Calculated properties

Q: What does DFT-r2SCAN give for trigonal As1 Cs1 O8 P2 [P-3]?
A: The formation energy is -2.06 eV per atom.

Task: estimate the DFT-r2SCAN result for tetragonal Al5 Ni4 Ru1 [P4/mmm].
Answer: formation energy -0.69 eV per atom

Task: estimate the r²SCAN+rVV10 result for tetragonal C10H16N8O3 [I4_1].
Answer: formation energy -0.22 eV per atom

Task: estimate the DFT-r2SCAN result for tetragonal Ag2 Li1 P1 S4 [I-42m].
Answer: formation energy -0.52 eV per atom

Q: What does DFT-r2SCAN give for orthorhombic Fe3 Ni2 Pd3 [Pmmm]?
A: The formation energy is -0.10 eV per atom.

Q: What does r²SCAN+rVV10 give for monoclinic Ac1 Br6 K2 Na1 [P2_1/c]?
A: The formation energy is -2.07 eV per atom.

Task: estimate the DFT-r2SCAN result for tetragonal Ag1 Hf3 Mo2 [P4/mmm].
Answer: formation energy -0.05 eV per atom

Task: estimate the DFT-r2SCAN result for orthorhombic Ag1 Ni5 Zn6 [Cmmm].
Answer: formation energy -0.19 eV per atom

Q: What does r²SCAN+U give for rhombohedral Ac1 Co2 O6 Pa1 [R-3]?
A: The formation energy is -2.78 eV per atom.

Task: estimate the DFT-r2SCAN result for tetragonal Co1 Ni2 Pt1 [I4/mmm].
Answer: formation energy -0.07 eV per atom

Task: estimate the r²SCAN+rVV10 result for rhombohedral lutetium triiodide [R-3].
Answer: formation energy -1.54 eV per atom
In experiments on LuI3 (R-3), the formation enthalpy is -556 kJ/mol (298 K).

Task: estimate the r²SCAN+rVV10 result for tetragonal Cu1 Se4 Sr1 Te2 [I-42m].
Answer: formation energy -0.58 eV per atom